Computed values

Crystal, Space group, Case, Method, Remark, Result
hexagonal BaAgSb, "P6₃/mmc, #194", "O on the Sb site, under the most favorable growth conditions for the defect", r²SCAN+rVV10 with HSE06 band edges, -, formation energy in the +1 charge state with the Fermi level at the valence band maximum 3.44 eV; formation energy in the 0 charge state with the Fermi level at the valence band maximum 3.00 eV; formation energy in the -1 charge state with the Fermi level at the valence band maximum 3.01 eV; formation energy in the -2 charge state with the Fermi level at the valence band maximum 3.57 eV; formation energy in the -3 charge state with the Fermi level at the valence band maximum 4.38 eV
Cu3Sn(PO4)4, Pm, "(010) surface, ending in 2 O over CuSnP2O4, from the bulk band edges", r²SCAN, -, ionisation energy 7.90 eV
hexagonal MoAl₅ (101̄0), "P6₃22, #182", "outermost layer a half-occupied layer of Al, subsurface MoAl₃", r²SCAN, -, average surface stress (fxx + fyy)/2 (positive in tension) 0.6 N/m
V3Se4, C2/m, "(40-1) surface, ending in Se over VSe (out of VSe2) and V and, on the other side, ending in Se (out of VSe2) over V, Se and V", r²SCAN, -, averaged surface energy E_surf 0.86 J/m2; tensile surface stress averaged over both faces and all in-plane directions 0.3 N/m
CaAlSiO4F, C2/c, -, r²SCAN with HSE06 band edges, only lower bounds, p-type Fermi-level pinning energy relative to the valence band maximum 1.36 eV
AgIn3P2Se2, P-4m2, Se vacancy, HSE, -, transition level ε(+2/0) measured from the VBM 0.32 eV; transition level ε(+2/0) measured down from the CBM 0.62 eV; transition level ε(0/-1) measured from the VBM 0.91 eV; transition level ε(0/-1) measured down from the CBM 0.03 eV
BP0.762As0.238O4, I-4, random alloy, r²SCAN, -, enthalpy of formation -2.32 eV/atom
tetragonal ZrMnRh₂ (111), "P4/mmm, #123", "outermost layer ZrMnRh₂, subsurface ZrMnRh₂", r²SCAN, -, work function Φ 4.46 eV
YPSe3S, P-1, interstitial S, r²SCAN+rVV10 with HSE06 band edges, further charges may be stable, "E_ZPL (electron capture, initial charge +2) 1.91 eV; relaxation energy E_rel (electron capture, initial charge +2) 0.65 eV; average phonon energy for electron capture in charge state +2 22 meV; lower bound on the HR factor for electron capture at charge +2 29.4; classical energy barrier to non-radiative electron capture by the defect in charge state +2 0.60 eV; PL peak position for radiative electron capture by the +2 charge state 1.25 eV"
orthorhombic Sc₇Ga₃N₂ (010), "Cmmm, #65", "outermost layer Sc, subsurface Ga", r²SCAN, -, average surface stress (fxx + fyy)/2 (positive in tension) 0.7 N/m
wolframite-type ScNbO₄, -, H interstitial, r²SCAN with HSE06 band edges, further charges may be stable, number of unpaired spins in charge state +1 0.00; number of unpaired spins in charge state 0 1
monoclinic Sr₂MnWO₆ (001), "P2₁/c, #14", "outermost layer O, subsurface 2 Sr, from the bulk band edges", HSE, -, ionisation energy 3.78 eV